## otherwise H-terminated GaN(0001) under −1.5% in-plane strain, reaction CH3* + H* → CH4(g) (recombinative desorption) at two neighbouring top atoms (Ga-CH3 and Ga-H), H on three top atoms in four, 1.02 nm² cell
r2SCAN+rVV10 results
C-H distance at the transition state (a bond that the reaction forms): 1.34 Å
Ga-C distance at the transition state (a bond that the reaction breaks): 2.19 Å
Ga-H distance at the transition state (a bond that the reaction breaks): 1.98 Å
lower bound on the transition state's imaginary frequency: 1021 cm-1

## bare W(110), reaction CoCp(CO)2 → C7H4CoO2* + H* (by C-H scission; CoCp(CO)2 = dicarbonyl(cyclopentadienyl)cobalt), 1.13 nm² cell
r2SCAN+rVV10 results
C-H distance at the transition state (a bond that the reaction breaks): 1.43 Å
lower bound on the transition state's imaginary frequency: 863 cm-1

## Ru(0001), with a full layer of H in fcc hollows, reaction aniline → C6H6N* + H* (by C-H scission), 1.01 nm² cell
r2SCAN+rVV10 results
C-H distance at the transition state (a bond that the reaction breaks): 1.72 Å
lower bound on the transition state's imaginary frequency: 368 cm-1

## bare Cu(111) slab, reaction Hf(MeCp)2Me(OMe) → C14H19HfO* + H* (by C-H scission; Hf(MeCp)2Me(OMe) = methoxo(methyl)bis(methylcyclopentadienyl)hafnium), 1.48 nm² cell
r2SCAN+rVV10 results
C-H distance at the transition state (a bond that the reaction breaks): 1.70 Å
lower bound on the transition state's imaginary frequency: 883 cm-1
zero-point correction to the transition-state energy (relative to the separated reactants): -0.17 eV

## bare Mo(110) slab, reaction FC6H4NH2 → C6H5FN* + H* (by C-H scission), 1.12 nm² cell
r2SCAN+rVV10 results
C-H distance at the transition state (a bond that the reaction breaks): 1.64 Å
lower bound on the transition state's imaginary frequency: 1167 cm-1

## otherwise clean Si(001)-(2×1) with rebonded SB step edges, reaction CH3* + H* → CH4(g) (recombinative desorption) at two neighbouring rebonded atoms at a step's foot (Si-CH3 and Ge-H), 4.73 nm² cell
r2SCAN+rVV10 results
remark: its electronic state is in doubt; the steps were kept buckled, though a level form with spins is lower in some methods
C-H distance at the transition state (a bond that the reaction forms): 1.37 Å
Si-C distance at the transition state (a bond that the reaction breaks): 2.12 Å
Ge-H distance at the transition state (a bond that the reaction breaks): 1.97 Å
lower bound on the transition state's imaginary frequency: 1216 cm-1

## pristine TiN(100), reaction benzaldehyde → C7H5O* + H* (by C-H scission, on the surface's metal atoms), 1.16 nm² cell
r2SCAN+rVV10 results
C-H distance at the transition state (a bond that the reaction breaks): 2.08 Å
lower bound on the transition state's imaginary frequency: 119 cm-1
zero-point correction to the transition-state energy (relative to the separated reactants): -0.16 eV

## Si(100)-(2×1), with one H on each dimer atom, etch step (*Si)2(*SiH)CF + HF(g) → (*Si)(*SiH)CHF + *SiF (HF breaking the C-Si back bond; C in place of the reacting Si atom), 1.18 nm² cell
r2SCAN+rVV10 results
C-H distance at the transition state (a bond that the reaction forms): 1.44 Å
Si-F distance at the transition state (a bond that the reaction forms): 2.10 Å
H-F distance at the transition state (a bond that the reaction breaks): 1.13 Å
C-Si distance at the transition state (a bond that the reaction breaks): 2.56 Å
lower bound on the transition state's imaginary frequency: 990 cm-1

## H-capped InP(001)-2×2, reaction In(CH3)3(g) + H* → In(CH3)2* + CH4(g) (exchange with a surface group; the molecule's C atom bonds to the surface group's H atom, and the rest of the molecule stays on the surface) at a surface P atom, one H on each dimer, 1.39 nm² cell
r2SCAN+rVV10 results
C-H distance at the transition state (a bond that the reaction forms): 1.49 Å
In-C distance at the transition state (a bond that the reaction breaks): 2.39 Å
P-H distance at the transition state (a bond that the reaction breaks): 1.70 Å
lower bound on the transition state's imaginary frequency: 1089 cm-1